{"compound": "KMn2FeS4", "space_group": "P2/c", "method": "r2SCAN", "heat of formation [eV/atom]": -1.04}
{"compound": "NaVN2", "space_group": "I-42d", "method": "r2SCAN", "heat of formation [eV/atom]": -0.90}
{"compound": "RbGdHgS3", "space_group": "Cmcm", "method": "r2SCAN", "heat of formation [eV/atom]": -1.47}
{"compound": "Al2CrSe4", "space_group": "C2/m", "method": "r2SCAN", "heat of formation [eV/atom]": -0.90}
{"compound": "Sc2Fe3Co", "space_group": "P63/mmc", "method": "r2SCAN", "heat of formation [eV/atom]": -0.23}
{"compound": "NiPS", "space_group": "P41212", "method": "r2SCAN", "heat of formation [eV/atom]": -0.41}
{"compound": "Ti3W5Cu6", "space_group": "P4mm", "method": "PBE", "heat of formation [eV/atom]": -0.07}
{"compound": "HfZr3O8", "space_group": "I-42m", "method": "r2SCAN", "heat of formation [eV/atom]": -3.73}